Computed values

When orthorhombic AsNF₂ (Cmc2₁, orthorhombic) is calculated with PET-MAD-S 1.6+D3(BJ) (machine-learned potential), the average volume per atom is 14.7 Å^3/atom.

We ran r²SCAN+rVV10 on hexagonal Ti₂ZnAl₃ (P6₃/mmc, hexagonal) and found that its average volume per atom is 15.4 Å^3/atom.

When orthorhombic Sr₂CdSb₂ (Cmc2₁, orthorhombic) is calculated with GGA-PBEsol, the average volume per atom is 32.6 Å^3/atom.

When hexagonal Ba₃SrCa₂O₆ (P-62m, hexagonal) is calculated with SevenNet-0 (machine-learned potential), the average volume per atom is 18.5 Å^3/atom.